DFT results

intermetallic Cu$_{17}$Au$_5$Tl$_2$ (I4/mmm) by r2SCAN meta-GGA => energy of formation 0.02 eV/atom